(021) LuSb15Br48 surface (space group No. 8) | r2SCAN+rVV10 | surface energy per unit area 0.19 J/m^2
La12In20O47Se (space group No. 1) | HSE06 | net magnetization 0.00 μB per atom
Fe2InO4 (space group No. 12) | r2SCAN | ΔEf -1.64 eV atom⁻¹
MoTeSe (space group P-3m1) | HSE06+D3 | ΔEf -0.52 eV atom⁻¹
Ag2HgI2 (space group No. 166), atoms: as cut | G0W0@r2SCAN | quasi-particle gap from single-shot GW 2.39 eV
Ba2Pd5Au12 (space group No. 166) | r2SCAN | V/N 19.5 Å^3/atom
(032) ZrBe8Sn7As12P4 surface (space group No. 1) | r2SCAN (remark: may be polar) | surface energy per unit area 0.90 J/m^2
CdIn2GeN4 (space group No. 121) | the study of doping limits (r2SCAN, against HSE06's band edges) | n-type Fermi-level pinning position below the conduction band edge -1.82 eV | EF − EV at the p-type doping limit 2.04 eV | min(n-type doping limit below CBM, p-type doping limit above VBM) -1.82 eV